{"formula": "Pd3Se4", "sg": "C2/m", "xc": "rev-vdW-DF2", "remark": "doubtful: it includes the strain energy of another functional's geometry", "heat of formation [eV atom⁻¹]": -0.28}
{"formula": "HfMoSb4", "sg": "Cm", "xc": "r2SCAN+SOC", "remark": "doubtful: it includes the strain energy of another functional's geometry", "heat of formation [eV atom⁻¹]": -0.24}
{"formula": "Mg3PtPd", "sg": "Cmcm", "xc": "PET-MAD-S 1.6 (machine-learned potential)", "heat of formation [eV atom⁻¹]": -0.69}
{"formula": "Nb8Co", "sg": "I4/mmm", "xc": "HSE06", "heat of formation [eV atom⁻¹]": 0.05}
{"formula": "VMoC", "sg": "P3m1", "xc": "HSE06", "heat of formation [eV atom⁻¹]": -0.40}
{"formula": "Ru3Ir", "sg": "P63/mmc", "xc": "PET-OMat-S (machine-learned potential)", "heat of formation [eV atom⁻¹]": -0.05}
{"formula": "Ba2Ta2O7", "sg": "C2/m", "xc": "PBEsol", "heat of formation [eV atom⁻¹]": -2.96}
{"formula": "Ru2CoCuAl2", "sg": "P4/mmm", "xc": "optB86b-vdW", "remark": "doubtful: it includes the strain energy of another functional's geometry", "heat of formation [eV atom⁻¹]": -0.23}
{"formula": "LaRhGeO", "sg": "P4/nmm", "xc": "HSE06", "remark": "doubtful: it includes the strain energy of another functional's geometry", "heat of formation [eV atom⁻¹]": -2.10}
{"formula": "Zr2Pt2GaSb", "sg": "I-42d", "xc": "PBEsol", "heat of formation [eV atom⁻¹]": -1.02}
{"formula": "BaMgZn2", "sg": "R-3m", "xc": "r2SCAN+SOC", "remark": "doubtful: it includes the strain energy of another functional's geometry", "heat of formation [eV atom⁻¹]": -0.16}
{"formula": "CdSn5Te6", "sg": "C2/m", "xc": "PBEsol", "heat of formation [eV atom⁻¹]": -0.28}
{"formula": "rutile RuO2", "xc": "SCAN+rVV10", "remark": "doubtful: it includes the strain energy of another functional's geometry", "heat of formation [eV atom⁻¹]": -1.29, "observed": "formation enthalpy = -72.8 kcal/mol, or -1.05 eV/atom (298 K)"}
{"formula": "SnGeO3", "sg": "P2_1/c", "case": "2D sheet, 1L nanosheet", "xc": "r2SCAN+rVV10", "heat of formation [eV atom⁻¹]": -1.58}
{"formula": "Pd7SnGe2", "sg": "I4/mmm", "xc": "mBEEF", "remark": "doubtful: it includes the strain energy of another functional's geometry", "heat of formation [eV atom⁻¹]": -0.61}
{"formula": "La2AlSi", "sg": "P21/m", "xc": "WC", "remark": "doubtful: it includes the strain energy of another functional's geometry", "heat of formation [eV atom⁻¹]": -0.57}
{"formula": "PbAl2S4", "sg": "P4/nbm", "xc": "AM05", "heat of formation [eV atom⁻¹]": -0.92}
{"formula": "Zr2Nb2CN3", "sg": "R3m", "xc": "r2SCAN", "heat of formation [eV atom⁻¹]": -1.40}
{"formula": "CsTl2H3F6", "sg": "C2/m", "xc": "PBEsol", "heat of formation [eV atom⁻¹]": -1.90}
{"formula": "La2Se3S", "sg": "Imm2", "xc": "HSE06", "heat of formation [eV atom⁻¹]": -1.93}
{"formula": "Pd2AuAg2In2", "sg": "C2/m", "xc": "HSE06", "remark": "doubtful: it includes the strain energy of another functional's geometry", "heat of formation [eV atom⁻¹]": -0.33}
{"formula": "Cu2VSe3S", "sg": "Cm", "xc": "r2SCAN+D3(BJ)", "heat of formation [eV atom⁻¹]": -0.49}
{"formula": "In4AlP4Sb", "sg": "I-4m2", "xc": "PET-OMat-S (machine-learned potential)", "heat of formation [eV atom⁻¹]": -0.24}
{"formula": "Ag2Cu4BiAsSe8", "sg": "Amm2", "xc": "r2SCAN+D3(BJ)-ATM", "heat of formation [eV atom⁻¹]": -0.15}